DFT results

[r2SCAN+rVV10 with HSE06 band edges] Pm-3m PrCd(110) on F-43m AlSb(110) (remark: this method failed a lab check: a barrier's change between two metals on one substrate; 4f levels left out): Φ_Bn = 0.782 eV, Φ_Bp = 0.772 eV